Simulation summary

Crystal, Symmetry, Case, Method, Result
(0001) InGaTeO6 surface, "P312, #149", -, band alignment in G0W0 (on r2SCAN's bands), ionisation energy by G0W0 10.08 eV; electron affinity by G0W0 at the most stable face 6.07 eV
(100) LiGeBO4 surface, "I-4, #82", -, band alignment in G0W0 (on r2SCAN's bands), ionisation energy by G0W0 11.26 eV; electron affinity by G0W0 at the most stable face 3.02 eV
InOCl, P4/nmm, (001) surface, "G0W0@r2SCAN, with the vacuum from r2SCAN", ionisation energy by G0W0 10.30 eV; electron affinity by G0W0 5.97 eV
(11-20) Mg3Ga2S6 surface, "R3, #146", -, band alignment in G0W0 (on r2SCAN's bands), ionisation energy by G0W0 7.58 eV; electron affinity by G0W0 at the most stable face 3.59 eV
(0001) LiAsTeO6 surface, "P312, #149", -, band alignment in G0W0 (on r2SCAN's bands), ionisation energy by G0W0 9.33 eV; electron affinity by G0W0 at the most stable face 3.72 eV
(010) wolframite-type MgMoO4 surface, "P2/c, #13", -, band alignment in G0W0 (on r2SCAN's bands), ionisation energy by G0W0 7.94 eV; electron affinity by G0W0 at the most stable face 3.64 eV
(010) ReO3Br surface, "Pmn21, #31", -, band alignment in G0W0 (on r2SCAN's bands), ionisation energy by G0W0 8.86 eV; electron affinity by G0W0 at the most stable face 5.77 eV
(10-10) CsMgCl3 surface, "P63/mmc, #194", -, band alignment in G0W0 (on r2SCAN's bands), ionisation energy by G0W0 8.49 eV; electron affinity by G0W0 at the most stable face -0.09 eV
Tl(BF4)F2, P21, (001) surface, band alignment in G0W0 (on r2SCAN's bands), ionisation energy by G0W0 12.81 eV; electron affinity by G0W0 at the most stable face 7.83 eV
(010) SnAs2O7 surface, "C2/c, #15", -, band alignment in G0W0 (on r2SCAN's bands), ionisation energy by G0W0 10.29 eV; electron affinity by G0W0 at the most stable face 4.48 eV
(001) ThTe2I2 surface, "C2/m, #12", -, band alignment in G0W0 (on r2SCAN's bands), ionisation energy by G0W0 6.32 eV; electron affinity by G0W0 at the most stable face 4.54 eV
(112) InAsO4 surface, "Cmcm, #63", -, band alignment in G0W0 (on r2SCAN's bands), ionisation energy by G0W0 9.32 eV; electron affinity by G0W0 at the most stable face 5.03 eV